DFT results

crystal, space group, system, theory, remark, result
strontium calcium nickel arsenide SrCaNi4As4, C2/m, -, DFT (PBEsol), -, N(E) within ~0.2 eV of EF 0.513 states/eV per atom
Ni2AlAs, Pmn21, "(010) surface, 10.8 Å film", MACE-MPA-0 (machine-learned potential), -, specific surface energy 1.73 J/m^2
calcium magnesium fluoride CaMg3F8, Pm-3m, -, r2SCAN meta-GGA, -, mass density 3.404 g cm⁻³; average nearest-neighbor distance 2.173 Å; a 5.056 Å; mean bond length at the Ca site for 8-fold coordination 2.267 Å; mean bond length at the Mg site for 8-fold coordination 2.165 Å
CsAlBr4, Pnma, "(001) surface, 15.4 Å film", WC, -, electron affinity χ 2.53 eV
Al3PAs2, Cc, "(010) surface, 17.9 Å film", HSE06@PBE, -, electron affinity χ 4.22 eV
indium gallium aluminum phosphide InGaAlP3, P3m1, "(11-20) facet, d_slab = 5.9 Å", DFT (PBEsol), -, specific surface energy 0.85 J/m^2
scandium palladium antimonide ScPdSb, Imm2, "substitutional Cu impurity at the Pd site (Cu_Pd), +0.75% biaxial strain in the (110) plane (indexed on the ordered cell), 1 in 8", DFT (PBEsol), -, a 4.405 Å; unit-cell edge length b 4.482 Å; c 6.339 Å; average distance from the dopant site to its 8 nearest neighbors 2.713 Å; volumetric strain based on volume per atom -0.428 %
CdPd5Au3In3Sn3, Cm, close dopant pair, r2SCAN meta-GGA, doubtful, E_int of the pair (< 0 for attraction) -0.331 eV
Mg2ZnO3, P-3m1, "(11-20) surface, 4.5 Å film", r2SCAN meta-GGA, -, electron affinity χ 3.44 eV
scandium telluride ScTe, P63/mmc, -, r2SCAN meta-GGA, -, N(E) within ~0.4 eV of EF 0.664 states/eV per atom
(110) CsCl-type PdAl surface, -, d_slab = 10.8 Å, DFT (PBEsol), -, specific surface energy 1.40 J/m^2
GaB5As6, Cm, "neutral B vacancy defect (Vac_B) (site 3 of 5), 36-atom cell, μi = μi(pure element)", PBEsol+D3, doubtful: it includes the strain energy of another functional's geometry, formation enthalpy 1.00 eV